Simulation summary

AuAlSe2 [I-42d]
functional: r²SCAN
average electron effective mass: 0.09 mₑ

AgCr4MnSe8 [F-43m]
functional: PBEsol+DMFT
largest local d moment surviving at long times in the paramagnet: 4.240 μB
instantaneous d-shell moment (maximum over sites): 4.316 μB

La2Pd4Pt2Al [C2/m], +3.6% uniaxial strain along [001], other dimensions held
functional: r²SCAN
calculated E_gap: 0.0 eV

CaMgV2O7 [C2]
functional: GGA-PBEsol
ΔHf: -2.7 eV per atom

InAl4N2P3 [I-4m2]
functional: rev-vdW-DF2
calculated E_gap: 0.0 eV

MnCo4Pd4 [I4/mmm], keeping the MnCo4Ni4 lattice
functional: HSE
calculated E_gap: 0.0 eV

HfTiAsSb [P3m1], P3m1 order with 25% unlike pairs
functional: HSE12
calculated E_gap: 0.0 eV

Tl3SeO4F [I4/mcm]
functional: GGA-PBEsol
hole effective mass (harmonic mean over directions): 0.845 mₑ

HfTiAl [P6_3/mmc]
functional: GGA-PBEsol
volume per atom: 18 Å3/atom

Pb2CaNP [P4/mmm], keeping the Pb2CaNAs lattice
functional: r²SCAN
average nearest-neighbor distance: 2.630 Å
mean bond length between the P site and its 12 nearest neighbours: 3.466 Å

CsNa2AsO4 [I-42m]
functional: r2SCANh
calculated E_gap: 4.9 eV

Mn3Cu5 [P2/m]
functional: MACE-MPA-0 (machine-learned potential)
K0: 117 GPa

HgSnBi2 [Pm-3m]
functional: HISS
remark: doubtful: it includes the strain energy of another functional's geometry
ΔE vs. Fm-3m order: 3.169 meV per atom

NaZrPO5 [C2/c], +3.6% (001) biaxial strain
functional: MACE-MPA-0 (machine-learned potential)
volume per atom: 14 Å3/atom

ZrO2 (zirconium(IV) oxide) [Pbca]
functional: GGA-PBEsol
ΔHf: -3.5 eV per atom
expt.: ZrO2 (phase not stated): formation enthalpy = -1096.7 kJ/mol

BiSbO4 (bismuth antimonate) [Cmc2_1]
functional: rSCAN
remark: doubtful: it includes the strain energy of another functional's geometry
ΔHf: -1.5 eV per atom

NbNi4Pd2Zn [P-4m2]
functional: MACE-MPA-0 (machine-learned potential)
K0: 176 GPa

NbV4Ni [F-43m]
functional: PET-OMat-S (machine-learned potential)
ΔHf: 0.2 eV per atom

Rb5AgAs2 [R-3m]
functional: WC
remark: without LO-TO splitting
highest-frequency Γ mode without LO–TO splitting: 209 1/cm

Y2NBi [P4/nmm]
functional: vdW-DF-C09
density of states within about 0.2 eV of the Fermi energy: 0.115 states/eV per atom

Sn5C4O [Immm], -1.5% biaxial strain in the (001) plane
functional: GGA-PBEsol
volume per atom: 13 Å3/atom

C22H15Br2O6P [P1]
functional: HSE06+D3(BJ)
remark: doubtful
average electron effective mass: 3.99 mₑ

Pd4NiCuSn2 [Pmmm], +4.5% shear strain between [010] and [001]
functional: r²SCAN
density of states within about 0.2 eV of the Fermi energy: 0.405 states/eV per atom
E_strain: 6.759 meV per atom
shear stress: 3.178 GPa

ScRhGeAl4 [P4/mmm]
functional: r²SCAN
mass density: 4.641 g/cm^3
average nearest-neighbor distance: 2.607 Å
lattice parameter a: 4.194 Å
length of lattice vector c: 6.681 Å
mean bond length between the Ge site and its 12 nearest neighbours: 2.918 Å